low-density non-crystalline InGaZnO4 (mass density 4.75 g/cm³), Zn atom (neighbours O at 1.84, 1.87 and 1.94 Å; nearest metal Ga at 2.71 Å; 2.36 Å from the defect) at an O vacancy (charge +2; the missing O was bonded to 1 In, 1 Ga and 1 Zn; nearest metals In at 2.3 Å, Zn at 2.4 Å, Ga at 2.7 Å, Zn at 2.9 Å and Zn at 3.5 Å)
functional: HSE06 ΔSCF on r2SCAN geometries
remark: not checked against measurements; a learned potential made the glass; includes a lasting rearrangement of the glass; without the cell's charged background, about 0.2 eV higher per unit of positive charge
ΔBE(Zn 2p) relative to the Zn mean in the defect-free film: 0.72 eV

wurtzite zinc oxide (P63mc), defect pair of interstitial H and a Li substitutional on Zn, charge 0, atom: Zn with 4 O at 1.96 to 2.00 Å and 1 Li at 2.61 Å, 2.6 Å from the defect
functional: PBEsol ΔSCF on r2SCAN geometries
remark: such values missed their lab check, which had only other elements
Zn 2p core-level shift (CLS) referenced to the ideal bulk crystal: -0.02 eV